CrTcF6 (space group C2/m, monoclinic) | r2SCAN+U | nearest neighbours (Cr–F) 1.92 Å | nearest neighbours (Tc–F) 1.99 Å